an SnS-type monolayer of SnS, at +2% biaxial strain, in a form with no polar shift, on the polar form's lattice by HSE06 on r2SCAN+rVV10 geometries (remark: not checked against measurements) → energy relative to the polar phase 170.49 meV per 4-atom cell
initially bare TiN(100), after adsorbing 16.8 F per nm², removal of one surface atom as TiF4(g), 0.71 nm² cell by rev-vdW-DF2//r2SCAN+rVV10 (remark: not checked against measurements; a rebuilt layer, which a real surface needn't reach; an upper bound; the slab may be too thin) → lowest-energy removal cost among the sites examined, any ligands taken off the surface 4.48 eV
a-InGaZnO (In:Ga:Zn = 2:3:1), O atom (bonded to 2 In and 2 Ga; 4.00 Å from the defect) at interstitial H (charge +1; as a hydroxyl; nearest metals Ga at 2.4 Å, Zn at 2.8 Å, In at 2.8 Å, In at 3.4 Å and In at 3.5 Å) by HSE06 on r2SCAN geometries (remark: such values missed their lab check; a learned potential made the glass) → ¹⁷O quadrupole coupling constant (C_Q) -3.00 MHz
Al(CH3CH(CH2)CH3)Cl2* → AlCl2* + CH3CH(CH2)CH3* on IrAl(110) (mixed Al/Ir termination) by RPBE//rev-vdW-DF2 (remark: an earlier saddle may be higher) → transition-state energy relative to the adsorbed reactant 0.18 eV, apparent activation barrier, referenced to the gas-phase reactant -0.59 eV
a-InGaZnO4 (low density, 4.75 g/cc), O atom (bonded to 1 In, 1 Ga and 2 Zn; 3.20 Å from the defect) at an O vacancy (charge 0; the missing O was bonded to 1 In, 1 Ga and 2 Zn; nearest metals Zn at 2.1 Å, Ga at 2.2 Å, In at 2.3 Å, Zn at 2.4 Å and Zn at 3.0 Å) by LAK on r2SCAN geometries (remark: such values missed their lab check; a learned potential made the glass) → ¹⁷O quadrupole coupling constant (C_Q) 3.42 MHz
bare Ru(0001) slab, reaction Ru(tmm)(CO)3 → Ru(tmm)(CO)2* + CO* (Ru(tmm)(CO)3 = tricarbonyl(trimethylenemethane)ruthenium), simulation cell cross-section 1.01 nm² by RPBE//r2SCAN+rVV10 (remark: r2SCAN+rVV10 missed its lab check on barriers; an unconfirmed saddle) → TS energy relative to separated reactants -1.02 eV
Ce-doped o-ZrO2 (Pca2₁) at 12.5% cation substitution with clustered dopants, Zr28Ce4O64 cell at its equilibrium lattice parameters by LDA (remark: not checked against measurements) → Hill-averaged bulk modulus 225 GPa, shear modulus G (VRH) 100 GPa
2H-WSe2:As (P63/mmc, [As] = 5.0×10²⁰ cm⁻³, 1.56% of Se sites), periodically doped bulk layered solid, neutral dopants, cell held at the pristine r2SCAN+rVV10 size and shape, no spin-orbit interaction by r2SCAN on r2SCAN+rVV10 geometries (remark: not checked against measurements) → energy of the conduction valley at 0.25 of the way from K to H relative to the band edge (undoped host) 0.255 eV, change on doping in the energy of the conduction valley at 0.25 of the way from K to H relative to the band edge -0.004 eV, depth of the valence valley at K below the valence band edge (undoped host) 0.225 eV, change on doping in the depth of the valence valley at K below the valence band edge -0.024 eV